Relaxed structures from a DFT study of an O vacancy holding one H in amorphous In-Al-Zn oxide (In:Al:Zn = 3:1:2)

They can include metastable forms and reference structures, such as a clean host or a free molecule. Learned potentials proposed many of the starting structures, and made any amorphous part.

A periodic cell (Al11HIn33O87Zn22, charge +1), relaxed in r2SCAN:
154
Lattice="12.5392 0 0 0 12.5392 0 0 0 12.5392" pbc="T T T"
O 2.149 8.565 0.02
O 0.644 3.571 0.127
Zn 9.82 0.45 0.265
O 4.148 4.069 0.372
O 10.04 4.306 0.433
O 11.71 0.879 0.819
O 5.991 1.005 0.833
O 8.017 10.157 0.941
Zn 4.176 0.199 1.026
O 12.376 6.076 1.019
Zn 0.035 11.562 0.961
Zn 0.703 7.859 1.093
O 2.773 1.578 1.165
In 10.344 6.81 1.164
O 8.347 7.363 1.348
Zn 6.978 11.884 1.271
Zn 6.464 2.808 1.513
O 6.322 5.119 1.459
O 4.501 8.207 1.718
In 6.5 8.98 1.709
O 8.74 0.13 1.807
O 11.341 8.627 1.761
In 9.913 10.34 1.787
O 1.64 10.64 1.888
Al 9.767 3.824 2.074
In 0.407 4.337 2.108
In 4.385 4.867 2.286
Zn 2.816 9.017 2.308
O 8.36 2.831 2.409
O 11.293 3.183 2.651
O 6.067 10.853 2.705
O 11.537 11.547 2.691
O 9.668 5.459 2.802
In 7.553 6.051 2.85
In 11.656 1.175 2.937
O 2.371 4.319 2.919
O 1.392 7.732 2.994
Al 8.471 1.218 3.136
O 5.097 3.032 3.141
O 3.758 12.468 3.091
In 3.108 2.034 3.193
Zn 1.847 11.828 3.352
H 4.349 6.205 3.585
O 6.869 7.945 3.586
Zn 12.163 8.621 3.64
O 1.039 1.04 3.743
O 9.229 10.412 3.763
Al 4.751 11.184 3.767
O 3.846 9.647 4.016
O 0.016 5.236 4.115
O 9.889 0.943 4.163
O 7.09 1.073 4.215
Zn 4.936 7.879 4.235
In 1.948 6.037 4.293
Zn 10.783 5.983 4.274
O 7.329 4.85 4.492
Zn 10.613 11.464 4.483
O 10.611 7.846 4.628
In 8.609 8.763 4.773
In 6.429 3.02 4.881
O 0.329 9.762 5.04
Zn 7.264 11.931 5.174
O 3.18 2.039 5.311
O 2.86 7.476 5.415
In 2.314 9.519 5.488
O 5.16 11.575 5.475
O 2.162 11.706 5.542
O 11.767 2.252 5.697
In 0.615 0.694 5.902
Zn 8.604 4.903 5.922
O 7.41 10.095 5.897
In 12.415 4.168 6.031
O 1.983 4.567 5.968
O 8.425 7.089 6.075
O 11.405 12.053 6.123
O 5.016 4.074 6.187
O 10.543 5.263 6.159
O 5.526 7.803 6.17
In 9.851 1.394 6.288
Al 3.338 3.494 6.295
In 3.676 0.298 6.409
O 8.174 2.976 6.385
O 8.393 12.442 6.76
In 10.447 7.333 6.914
O 9.947 9.453 6.917
In 5.59 9.915 6.879
In 11.924 10.116 6.911
Al 6.985 7.314 7.035
Zn 3.766 7.265 7.059
O 3.577 9.428 7.285
O 12.379 8.01 7.354
O 5.204 1.144 7.458
O 6.902 5.715 7.747
O 1.524 0.923 7.795
Al 5.4 4.79 7.792
Zn 6.858 0.312 7.934
In 8.436 10.476 7.893
O 3.363 2.937 7.982
O 12.343 3.811 8.13
O 4.05 5.829 8.22
O 10.227 1.814 8.342
Zn 7.768 2.944 8.303
O 7.116 8.575 8.255
O 6.268 11.089 8.514
Al 4.75 2.17 8.825
O 0.208 10.562 8.796
In 1.501 2.845 8.918
Al 10.804 3.383 8.904
O 5.9 3.512 8.899
O 9.793 6.934 8.871
Al 3.311 9.549 9.045
O 9.152 4.07 9.216
Zn 8.247 5.833 9.175
O 7.793 1.266 9.321
In 0.383 8.092 9.334
O 2.425 8.079 9.298
O 3.074 11.259 9.371
O 9.392 11.442 9.541
In 1.253 12.245 9.592
Al 9.6 0.735 9.69
In 2.803 5.998 9.949
Zn 6.569 8.764 10.107
O 11.418 0.458 10.225
O 4.676 9.324 10.153
O 4.87 1.192 10.288
O 2.553 3.984 10.338
O 0.714 6.237 10.275
Al 10.01 7.78 10.382
O 11.382 8.829 10.454
In 11.323 10.887 10.53
In 4.94 11.521 10.474
O 1.496 1.555 10.645
O 11.291 3.483 10.604
O 8.557 8.69 10.776
O 7.58 5.655 11.005
O 4.391 6.386 11.202
In 6.822 1.256 11.304
O 9.204 1.543 11.349
In 8.912 3.791 11.37
O 6.849 11.699 11.422
Zn 8.398 10.516 11.544
In 12.178 1.862 11.633
In 12.072 5.193 11.599
O 10.368 6.563 11.601
O 0.664 11.309 11.611
In 5.747 4.947 11.862
O 6.975 3.209 12.024
In 2.637 2.899 12.116
Zn 7.806 7.267 12.056
In 4.186 8.237 12.124
O 6.253 8.431 12.105
O 10.244 11.092 12.34
Zn 2.239 10.548 12.434
O 4.001 11.244 12.358

A periodic cell (Al11HIn33O87Zn22, charge +1), relaxed in HSE06:
154
Lattice="12.5392 0 0 0 12.5392 0 0 0 12.5392" pbc="T T T"
O 0.637 3.591 0.132
O 2.192 8.566 0.098
Zn 9.831 0.447 0.266
O 4.115 4.113 0.373
O 9.997 4.333 0.429
O 11.716 0.901 0.821
O 5.994 1.007 0.82
O 8.045 10.152 0.942
Zn 0.031 11.581 0.949
Zn 4.176 0.226 1.029
O 12.361 6.067 1.011
Zn 0.689 7.848 1.114
O 2.786 1.617 1.172
In 10.34 6.805 1.152
O 8.348 7.334 1.326
Zn 6.993 11.887 1.266
Zn 6.47 2.8 1.511
O 6.305 5.119 1.47
In 6.534 8.97 1.689
O 8.733 0.151 1.808
O 4.538 8.188 1.75
O 11.331 8.61 1.774
In 9.933 10.326 1.785
O 1.63 10.656 1.892
Al 9.771 3.837 2.069
In 0.402 4.352 2.111
In 4.375 4.857 2.295
Zn 2.81 8.998 2.297
O 8.367 2.845 2.409
O 11.297 3.186 2.626
O 6.036 10.832 2.643
O 11.526 11.564 2.677
O 9.679 5.467 2.804
In 7.563 6.041 2.834
In 11.662 1.184 2.937
O 2.357 4.321 2.921
O 1.387 7.715 3.002
Al 8.483 1.236 3.138
O 5.091 3.034 3.14
O 3.755 12.475 3.119
In 3.098 2.048 3.188
Zn 1.841 11.833 3.363
H 4.296 6.185 3.594
O 6.916 7.944 3.561
Zn 12.18 8.618 3.671
Al 4.748 11.156 3.727
O 1.024 1.033 3.771
O 9.251 10.388 3.752
O 3.829 9.638 4.011
O 0.021 5.223 4.127
O 9.9 0.961 4.162
O 7.103 1.095 4.216
Zn 4.979 7.901 4.166
In 1.941 6.028 4.31
Zn 10.794 5.988 4.283
O 7.336 4.853 4.479
Zn 10.608 11.483 4.468
O 10.624 7.85 4.654
In 8.629 8.759 4.777
In 6.44 3.036 4.868
O 0.359 9.766 5.074
Zn 7.277 11.94 5.179
O 3.192 2.045 5.29
O 5.206 11.53 5.424
O 2.78 7.472 5.46
In 2.335 9.521 5.515
O 2.183 11.718 5.585
O 11.767 2.25 5.724
In 0.608 0.686 5.94
Zn 8.609 4.899 5.921
O 7.437 10.087 5.894
O 1.971 4.541 5.972
In 12.405 4.162 6.051
O 8.431 7.088 6.07
O 5.528 7.783 6.117
O 11.409 12.043 6.114
O 5.009 4.057 6.178
O 10.551 5.274 6.162
In 3.769 0.292 6.268
In 9.857 1.4 6.297
Al 3.331 3.482 6.3
O 8.185 2.977 6.379
O 8.4 12.451 6.756
In 10.442 7.335 6.928
O 9.953 9.453 6.942
In 5.629 9.88 6.878
In 11.921 10.118 6.922
Zn 3.787 7.249 7.033
Al 6.976 7.289 7.005
O 3.62 9.426 7.294
O 5.207 1.112 7.424
O 12.356 8.021 7.382
O 6.901 5.693 7.725
Al 5.398 4.771 7.781
O 1.401 0.96 7.853
In 8.451 10.492 7.881
Zn 6.862 0.296 7.955
O 3.351 2.904 7.976
O 12.331 3.823 8.15
O 4.058 5.82 8.215
O 7.071 8.54 8.228
Zn 7.781 2.942 8.3
O 10.216 1.818 8.354
O 6.316 11.056 8.493
Al 4.752 2.138 8.787
O 0.193 10.597 8.794
In 1.489 2.841 8.926
Al 10.802 3.377 8.928
O 5.895 3.482 8.866
O 9.774 6.933 8.87
Al 3.327 9.548 9.05
O 9.15 4.063 9.246
Zn 8.235 5.824 9.178
O 7.79 1.267 9.323
In 0.385 8.093 9.339
O 2.421 8.092 9.304
O 3.07 11.247 9.394
O 9.391 11.449 9.54
In 1.266 12.249 9.599
Al 9.589 0.743 9.708
In 2.811 6 9.938
Zn 6.559 8.771 10.086
O 4.892 1.161 10.246
O 4.674 9.332 10.178
O 11.38 0.476 10.271
O 2.528 3.996 10.331
O 0.733 6.261 10.3
Al 10.008 7.792 10.368
O 11.373 8.847 10.42
In 11.324 10.905 10.52
In 4.922 11.517 10.504
O 11.297 3.491 10.622
O 1.492 1.562 10.667
O 8.546 8.694 10.755
O 7.558 5.648 11.006
O 4.385 6.384 11.203
In 6.814 1.252 11.294
O 9.165 1.548 11.365
In 8.881 3.78 11.381
O 6.842 11.697 11.414
Zn 8.407 10.522 11.543
In 12.183 1.873 11.637
In 12.072 5.206 11.587
O 10.386 6.59 11.594
O 0.664 11.307 11.599
In 5.738 4.955 11.885
O 6.942 3.209 12.01
Zn 7.812 7.271 12.033
In 2.613 2.938 12.124
O 6.252 8.429 12.11
In 4.201 8.211 12.151
O 10.261 11.089 12.344
Zn 2.232 10.548 12.446
O 3.981 11.276 12.365

A periodic cell (Al11HIn33O87Zn22, net moment 1 μB), relaxed in r2SCAN:
154
Lattice="12.5392 0 0 0 12.5392 0 0 0 12.5392" pbc="T T T"
O 4.386 3.674 0.058
O 5.907 8.357 0.054
O 0.579 3.53 0.165
Zn 9.829 0.364 0.315
O 2.336 8.417 0.302
In 4.142 7.353 0.369
O 10.097 4.326 0.505
O 11.731 0.836 0.79
O 6.119 1.112 0.85
O 12.438 6.053 0.888
Zn 0.107 11.572 0.853
In 10.363 6.637 0.99
Zn 4.22 0.529 1.106
O 8.384 7.134 1.131
Zn 0.674 7.849 1.144
O 7.975 10.131 1.104
O 2.704 1.743 1.334
Zn 6.725 2.931 1.294
Zn 6.952 11.928 1.412
O 6.338 4.897 1.471
O 11.323 8.478 1.726
O 8.727 0.126 1.836
In 9.976 10.225 1.783
O 1.566 10.581 1.752
In 4.321 4.581 2.006
In 6.423 9.056 1.953
Al 9.854 3.78 2.119
In 0.411 4.368 2.109
O 8.42 2.843 2.419
O 4.479 8.123 2.417
Zn 2.696 9.011 2.489
O 11.569 11.518 2.562
O 11.376 3.13 2.672
In 7.631 5.934 2.724
O 9.732 5.408 2.844
In 11.699 1.102 2.938
O 2.353 4.259 2.883
O 5.997 10.92 2.892
O 3.805 0.115 3.115
O 1.354 7.648 3.052
Zn 1.974 11.77 3.145
Al 8.501 1.235 3.152
In 2.977 2.054 3.439
O 4.866 3.056 3.376
O 7.078 7.821 3.549
Zn 12.181 8.469 3.676
O 1.061 0.831 3.806
O 9.496 10.297 3.779
Al 4.634 11.336 3.901
H 4.132 5.9 3.999
O 3.271 10.195 3.978
O 9.94 1.015 4.119
O 0.115 5.228 4.139
Zn 5.108 7.29 4.069
O 7.077 1.102 4.175
Zn 10.852 5.902 4.289
In 2.114 5.981 4.333
Zn 11.069 11.172 4.43
O 7.266 4.887 4.483
O 10.694 7.744 4.692
In 8.72 8.707 4.755
In 6.396 3.04 4.857
O 0.174 9.883 4.933
Zn 7.198 11.973 5.117
O 2.948 1.754 5.643
In 2.174 9.544 5.617
O 5.085 11.573 5.622
O 11.874 2.261 5.707
O 2.46 7.518 5.673
O 7.475 10.129 5.713
Zn 8.645 4.887 5.845
O 5.469 7.639 5.912
In 0.732 0.73 5.992
In 12.493 4.178 6.038
O 2.07 4.435 5.983
O 8.463 7.017 6.03
O 11.422 12.106 6.123
In 9.968 1.367 6.202
O 10.593 5.232 6.19
O 8.233 2.983 6.309
O 4.995 3.832 6.347
O 1.951 11.523 6.278
Al 3.31 3.281 6.459
O 8.37 0.033 6.665
Al 6.904 7.107 6.797
O 10.009 9.455 6.784
In 5.746 9.785 6.785
In 10.521 7.327 6.904
In 11.971 10.205 6.943
In 3.583 0.019 6.962
Zn 3.778 7.31 7
O 3.759 9.39 7.298
O 12.403 8.133 7.401
O 6.855 5.535 7.576
In 8.653 10.684 7.636
O 5.177 1.097 7.686
Al 5.312 4.739 7.854
Zn 6.874 0.288 7.985
O 1.395 1.037 7.999
O 6.868 8.318 8.025
O 12.361 3.945 8.142
Zn 8.055 2.887 8.213
O 3.361 2.966 8.232
O 4.033 5.892 8.212
O 10.25 1.916 8.313
O 6.672 10.933 8.386
O 9.645 7.082 8.776
Al 10.818 3.504 8.857
O 0.195 10.57 8.864
Al 4.778 2.18 9.012
In 1.428 2.906 9.029
Zn 8.122 5.957 8.995
Al 3.51 9.687 9.037
O 9.188 4.227 9.126
O 5.74 3.67 9.222
O 3.2 11.468 9.155
O 7.865 1.306 9.286
O 9.577 11.523 9.341
O 2.488 8.349 9.447
In 0.418 8.39 9.379
Al 9.731 0.76 9.648
Zn 6.706 9.156 9.721
In 1.252 12.269 9.687
In 2.779 6.197 9.909
O 4.908 9.639 10.082
O 11.566 0.468 10.181
O 0.729 6.541 10.238
Al 9.886 7.76 10.356
O 5.006 1.241 10.468
O 2.065 4.264 10.507
O 11.241 8.829 10.486
In 11.284 10.895 10.54
O 11.286 3.576 10.574
In 4.915 11.646 10.723
O 1.508 1.593 10.767
O 7.464 5.797 10.832
O 8.365 8.685 10.762
O 4.405 6.229 11.174
In 7.093 1.268 11.325
O 9.356 1.388 11.325
In 9.076 4.331 11.302
In 5.734 4.606 11.289
In 12.41 5.174 11.448
O 10.312 6.361 11.382
O 0.749 11.136 11.544
O 6.911 11.716 11.472
In 12.064 1.92 11.642
Zn 8.312 10.42 11.722
O 7.299 3.276 11.865
Zn 7.41 7.346 12.021
In 2.553 2.873 12.136
O 10.17 11 12.326
Zn 2.385 10.372 12.472
O 3.863 11.56 12.469

A periodic cell (Al11HIn33O87Zn22, net moment 1 μB), relaxed in HSE06:
154
Lattice="12.5392 0 0 0 12.5392 0 0 0 12.5392" pbc="T T T"
O 4.375 3.682 0.04
O 5.905 8.341 0.081
O 0.592 3.534 0.163
Zn 9.838 0.349 0.324
O 2.355 8.42 0.344
In 4.147 7.341 0.394
O 10.081 4.338 0.493
O 11.735 0.846 0.785
O 6.133 1.111 0.836
Zn 0.093 11.571 0.842
O 12.432 6.036 0.885
In 10.367 6.631 0.978
Zn 4.224 0.542 1.103
O 8.394 7.099 1.123
O 7.981 10.13 1.123
Zn 0.677 7.825 1.156
O 2.726 1.775 1.335
Zn 6.77 2.929 1.264
Zn 6.966 11.94 1.443
O 6.336 4.87 1.502
O 11.316 8.461 1.724
In 9.986 10.203 1.782
O 1.551 10.599 1.752
O 8.732 0.139 1.852
In 4.318 4.552 1.996
In 6.422 9.056 1.959
Al 9.874 3.788 2.107
In 0.425 4.371 2.108
O 8.447 2.848 2.404
O 4.485 8.132 2.428
Zn 2.69 9.008 2.487
O 11.395 3.13 2.644
O 11.553 11.53 2.556
In 7.643 5.919 2.715
O 9.746 5.404 2.842
In 11.701 1.105 2.927
O 2.349 4.262 2.879
O 5.98 10.918 2.876
O 3.799 0.122 3.118
O 1.345 7.645 3.063
Zn 1.972 11.778 3.148
Al 8.519 1.256 3.159
In 2.969 2.057 3.439
O 4.834 3.069 3.411
O 7.094 7.808 3.531
Zn 12.178 8.463 3.698
O 1.048 0.84 3.813
O 9.531 10.245 3.771
Al 4.625 11.335 3.885
H 4.092 5.893 4.024
O 3.259 10.206 3.973
O 9.959 1.039 4.119
O 0.126 5.215 4.149
Zn 5.11 7.281 4.061
O 7.092 1.135 4.175
Zn 10.866 5.898 4.292
In 2.11 5.987 4.347
Zn 11.076 11.164 4.427
O 7.277 4.878 4.473
O 10.688 7.734 4.711
In 8.714 8.692 4.757
In 6.388 3.057 4.85
O 0.184 9.874 4.965
Zn 7.178 11.997 5.125
O 2.948 1.757 5.637
In 2.188 9.559 5.619
O 5.099 11.571 5.599
O 11.877 2.262 5.741
O 2.441 7.534 5.684
O 7.482 10.132 5.693
Zn 8.652 4.881 5.842
O 5.466 7.631 5.902
In 0.718 0.721 6.005
O 2.06 4.428 5.99
O 8.45 7.016 6.038
In 12.49 4.176 6.052
O 11.422 12.094 6.123
In 9.975 1.375 6.199
O 10.601 5.239 6.191
O 8.259 2.981 6.303
O 1.977 11.545 6.263
O 4.992 3.819 6.358
Al 3.304 3.28 6.457
O 8.37 0.052 6.654
Al 6.887 7.088 6.795
O 10.007 9.454 6.786
In 5.771 9.767 6.773
In 3.609 0.032 6.904
In 10.505 7.323 6.912
Zn 3.774 7.324 7
In 11.96 10.187 6.951
O 3.782 9.418 7.283
O 12.37 8.123 7.431
O 6.84 5.52 7.58
In 8.686 10.722 7.601
O 5.175 1.079 7.689
Al 5.292 4.735 7.86
Zn 6.873 0.272 8.011
O 1.346 1.043 8.007
O 6.814 8.285 8.026
O 3.347 2.94 8.222
Zn 8.119 2.873 8.205
O 12.36 3.947 8.154
O 4.015 5.89 8.208
O 10.243 1.924 8.324
O 6.72 10.907 8.349
O 9.621 7.091 8.775
Al 10.828 3.501 8.883
O 0.19 10.571 8.854
Al 4.769 2.17 9.006
In 1.425 2.9 9.025
Zn 8.106 5.958 8.999
Al 3.512 9.703 9.022
O 5.688 3.679 9.24
O 9.204 4.233 9.152
O 3.182 11.469 9.169
O 7.864 1.309 9.281
O 9.598 11.531 9.316
In 0.423 8.389 9.383
O 2.491 8.353 9.404
Al 9.731 0.758 9.659
Zn 6.715 9.187 9.692
In 1.249 12.266 9.675
In 2.786 6.202 9.914
O 4.91 9.667 10.063
O 11.559 0.472 10.2
O 0.762 6.579 10.309
Al 9.88 7.771 10.349
O 5.014 1.226 10.452
O 2.054 4.266 10.488
O 11.236 8.837 10.461
In 11.281 10.898 10.532
O 11.308 3.571 10.59
In 4.894 11.647 10.739
O 1.512 1.595 10.765
O 7.444 5.795 10.835
O 8.359 8.693 10.763
O 4.386 6.222 11.196
In 7.092 1.258 11.313
O 9.326 1.349 11.331
In 9.054 4.364 11.306
In 5.718 4.601 11.275
In 12.428 5.168 11.444
O 10.308 6.375 11.377
O 6.903 11.711 11.432
O 0.741 11.138 11.529
In 12.087 1.918 11.643
Zn 8.304 10.424 11.743
O 7.293 3.276 11.835
Zn 7.415 7.356 12.023
In 2.549 2.884 12.128
O 10.181 10.984 12.331
Zn 2.371 10.38 12.481
O 3.854 11.568 12.475

A periodic cell (Al11HIn33O87Zn22, charge -1), relaxed in r2SCAN:
154
Lattice="12.5392 0 0 0 12.5392 0 0 0 12.5392" pbc="T T T"
O 4.452 3.55 0.013
O 5.828 8.252 0.143
O 0.587 3.525 0.165
Zn 9.831 0.353 0.315
O 2.363 8.402 0.336
O 10.124 4.31 0.495
In 4.089 7.156 0.537
O 11.732 0.83 0.785
O 6.136 1.064 0.831
O 12.445 6.043 0.91
Zn 0.125 11.573 0.851
In 10.376 6.637 0.993
Zn 4.217 0.531 1.076
O 8.409 7.158 1.121
O 7.939 10.139 1.118
Zn 0.7 7.831 1.156
O 2.677 1.709 1.306
Zn 6.669 2.902 1.295
O 6.41 4.855 1.389
Zn 6.962 11.928 1.472
O 11.332 8.481 1.729
O 1.589 10.613 1.74
In 9.968 10.217 1.785
O 8.752 0.113 1.852
In 4.289 4.685 1.887
In 6.38 9.062 1.977
Al 9.857 3.775 2.108
In 0.426 4.354 2.127
O 8.428 2.831 2.397
Zn 2.691 9.045 2.498
O 4.476 8.236 2.554
O 11.567 11.514 2.559
O 11.376 3.127 2.675
In 7.62 5.924 2.681
O 9.733 5.404 2.828
In 11.698 1.098 2.938
O 2.328 4.18 2.944
O 6.022 10.941 2.957
O 3.837 0.159 3.102
O 1.359 7.663 3.075
Zn 1.99 11.816 3.126
Al 8.513 1.243 3.152
O 4.903 3.116 3.26
In 3.003 2.103 3.401
O 7.082 7.799 3.547
Zn 12.181 8.458 3.684
O 1.058 0.843 3.809
O 9.487 10.3 3.78
Al 4.622 11.367 3.912
O 3.214 10.283 3.991
O 9.943 1.027 4.13
Zn 5.086 7.308 4.118
O 7.078 1.112 4.16
O 0.117 5.252 4.154
H 4.098 5.933 4.178
Zn 10.841 5.894 4.284
In 2.134 5.984 4.351
Zn 11.069 11.168 4.433
O 7.287 4.883 4.458
O 10.681 7.739 4.684
In 8.708 8.694 4.736
In 6.378 3.059 4.803
O 0.146 9.88 4.948
Zn 7.201 11.955 5.074
O 2.968 1.769 5.623
In 2.152 9.562 5.619
O 5.074 11.589 5.628
O 11.864 2.273 5.716
O 2.409 7.538 5.716
O 7.462 10.117 5.698
Zn 8.633 4.88 5.848
In 0.718 0.74 5.987
In 12.489 4.189 6.041
O 2.059 4.443 6.023
O 8.463 7.015 6.03
O 5.471 7.666 5.958
O 11.415 12.112 6.125
In 9.946 1.385 6.217
O 10.582 5.232 6.188
O 8.204 2.988 6.34
O 4.99 3.853 6.31
O 1.925 11.532 6.307
Al 3.311 3.29 6.455
O 8.37 0.012 6.632
Al 6.918 7.139 6.817
O 9.998 9.453 6.776
In 5.737 9.804 6.786
In 3.571 0.034 6.949
In 10.507 7.328 6.902
Zn 3.751 7.321 7.014
In 11.952 10.212 6.958
O 3.752 9.411 7.292
O 12.378 8.131 7.417
O 6.851 5.564 7.581
In 8.629 10.665 7.63
O 5.18 1.101 7.655
Al 5.314 4.744 7.826
Zn 6.888 0.307 7.94
O 1.412 1.058 7.99
O 6.942 8.368 8.025
O 12.356 3.958 8.147
O 3.389 2.985 8.234
O 4.036 5.887 8.206
O 10.291 1.894 8.309
Zn 7.92 2.95 8.254
O 6.651 10.961 8.373
O 9.647 7.078 8.785
Al 10.811 3.49 8.851
O 0.199 10.562 8.869
Al 4.805 2.175 8.987
In 1.44 2.926 9.019
Zn 8.129 5.951 9.003
Al 3.502 9.692 9.03
O 5.834 3.631 9.137
O 9.183 4.213 9.121
O 3.192 11.47 9.158
O 7.887 1.297 9.259
O 9.598 11.511 9.311
O 2.486 8.344 9.42
In 0.414 8.376 9.386
Al 9.737 0.749 9.624
Zn 6.704 9.159 9.732
In 1.245 12.274 9.682
In 2.817 6.211 9.944
O 4.906 9.632 10.064
O 11.581 0.452 10.182
O 0.761 6.558 10.294
O 5.027 1.232 10.436
Al 9.876 7.75 10.37
O 2.073 4.268 10.506
O 11.23 8.823 10.487
In 11.285 10.887 10.546
O 11.286 3.57 10.569
In 4.916 11.643 10.696
O 1.508 1.6 10.751
O 7.493 5.793 10.842
O 8.348 8.667 10.785
O 4.46 6.214 11.155
In 7.109 1.238 11.303
O 9.369 1.352 11.311
In 9.086 4.319 11.303
In 5.768 4.599 11.311
O 10.336 6.352 11.384
O 6.921 11.689 11.392
In 12.414 5.169 11.459
O 0.755 11.121 11.542
In 12.07 1.918 11.639
Zn 8.298 10.405 11.739
O 7.324 3.24 11.822
Zn 7.356 7.335 12.047
In 2.566 2.869 12.125
O 10.154 10.981 12.327
O 3.867 11.557 12.443
Zn 2.412 10.335 12.465

A periodic cell (Al11HIn33O87Zn22, charge -1), relaxed in HSE06:
154
Lattice="12.5392 0 0 0 12.5392 0 0 0 12.5392" pbc="T T T"
O 4.44 3.568 0.01
O 0.605 3.57 0.146
O 5.831 8.227 0.154
Zn 9.841 0.354 0.319
O 2.367 8.413 0.374
O 10.112 4.323 0.478
In 4.087 7.158 0.539
O 11.73 0.857 0.793
O 6.135 1.08 0.812
O 12.419 6.05 0.931
Zn 0.098 11.577 0.856
In 10.367 6.66 1.006
Zn 4.219 0.548 1.08
O 8.406 7.131 1.125
O 7.966 10.105 1.119
Zn 0.692 7.831 1.179
O 2.673 1.725 1.287
Zn 6.7 2.91 1.261
O 6.425 4.842 1.427
Zn 6.97 11.921 1.408
O 11.319 8.488 1.742
In 9.969 10.222 1.795
O 1.566 10.634 1.761
O 8.741 0.107 1.853
In 4.304 4.705 1.876
In 6.393 9.044 1.964
Al 9.874 3.786 2.094
In 0.437 4.371 2.122
O 8.46 2.825 2.372
Zn 2.69 9.049 2.496
O 4.486 8.255 2.558
O 11.548 11.536 2.568
O 11.396 3.139 2.65
In 7.63 5.917 2.688
O 9.743 5.404 2.828
In 11.704 1.114 2.939
O 2.321 4.197 2.929
O 6.006 10.937 2.862
O 3.829 0.18 3.116
Al 8.522 1.249 3.142
O 1.347 7.678 3.092
Zn 1.987 11.836 3.142
O 4.877 3.145 3.265
In 2.992 2.137 3.359
O 7.097 7.793 3.539
Zn 12.187 8.485 3.724
O 1.039 0.852 3.839
O 9.514 10.263 3.787
Al 4.637 11.353 3.833
O 3.221 10.296 3.986
O 9.953 1.029 4.121
Zn 5.077 7.329 4.116
O 7.093 1.145 4.16
O 0.127 5.249 4.164
H 4.05 5.94 4.198
Zn 10.86 5.909 4.28
In 2.117 6.019 4.368
Zn 11.063 11.181 4.44
O 7.299 4.871 4.458
O 10.684 7.745 4.708
In 8.704 8.684 4.744
In 6.36 3.078 4.769
O 0.182 9.899 5.007
Zn 7.209 11.978 5.084
O 5.145 11.579 5.535
O 3.003 1.845 5.551
In 2.196 9.617 5.643
O 11.855 2.276 5.734
O 2.403 7.59 5.723
O 7.472 10.117 5.691
Zn 8.649 4.866 5.84
In 0.675 0.719 6.025
O 2.041 4.473 6.03
O 8.454 7.007 6.032
O 5.465 7.654 5.959
In 12.481 4.188 6.051
O 11.403 12.089 6.147
In 9.948 1.394 6.204
O 10.59 5.241 6.178
O 8.267 2.976 6.32
O 5 3.852 6.314
O 2.025 11.618 6.281
Al 3.306 3.338 6.437
O 8.375 0.028 6.632
In 3.701 0.144 6.655
Al 6.906 7.106 6.814
O 9.987 9.438 6.794
In 5.77 9.776 6.792
In 10.486 7.31 6.915
Zn 3.735 7.34 7.028
In 11.929 10.169 6.978
O 3.783 9.465 7.301
O 12.339 8.1 7.451
O 5.204 1.09 7.626
O 6.854 5.537 7.59
In 8.665 10.701 7.611
Al 5.311 4.736 7.834
Zn 6.889 0.275 7.982
O 1.264 1.069 8.017
O 6.907 8.322 8.024
O 3.351 2.903 8.176
Zn 8.071 2.887 8.223
O 12.348 3.961 8.154
O 4.019 5.869 8.183
O 10.261 1.903 8.328
O 6.701 10.924 8.35
O 9.635 7.069 8.795
Al 10.828 3.482 8.884
O 0.192 10.547 8.863
Al 4.774 2.147 8.964
In 1.428 2.909 9.013
Zn 8.121 5.94 9.017
Al 3.501 9.678 9.054
O 5.724 3.642 9.18
O 9.203 4.211 9.158
O 7.879 1.288 9.265
O 2.493 8.292 9.347
O 9.608 11.512 9.313
In 0.422 8.345 9.393
O 3.124 11.388 9.358
Al 9.74 0.742 9.657
Zn 6.72 9.15 9.714
In 1.24 12.266 9.676
In 2.82 6.178 9.932
O 4.927 9.618 10.056
O 11.555 0.457 10.223
O 0.783 6.547 10.349
O 5.027 1.18 10.392
O 2.143 4.229 10.45
Al 9.877 7.754 10.369
O 11.236 8.821 10.469
In 11.291 10.882 10.549
O 11.308 3.556 10.59
In 4.875 11.607 10.747
O 1.511 1.594 10.76
O 7.475 5.773 10.848
O 8.352 8.661 10.788
O 4.441 6.214 11.156
In 7.08 1.226 11.289
O 9.316 1.333 11.325
In 9.042 4.306 11.32
In 5.725 4.583 11.262
O 10.342 6.372 11.399
O 6.899 11.677 11.423
In 12.348 5.195 11.482
In 12.112 1.92 11.65
O 0.725 11.127 11.553
Zn 8.309 10.402 11.745
O 7.286 3.234 11.792
In 2.566 2.893 12.11
Zn 7.36 7.319 12.05
O 10.17 10.979 12.335
Zn 2.38 10.361 12.485
O 3.888 11.527 12.514
